According to HSE06 on r2SCAN geometries, an O atom (bonded to 2 In and 1 Zn; 3.05 Å from the defect) at an O vacancy holding two H (charge +2; as one H on metal and a hydroxyl; the missing O was bonded to 3 In and 1 Ga; nearest metals Ga at 1.9 Å, In at 2.3 Å, In at 2.4 Å, In at 2.6 Å and In at 3.5 Å) in low-density amorphous InGaZnO4 (5.53 g/cm³) (remark: such values missed their lab check; a learned potential made the glass; includes a lasting rearrangement of the glass) has a quadrupole coupling C_Q of ¹⁷O of 4.04 MHz.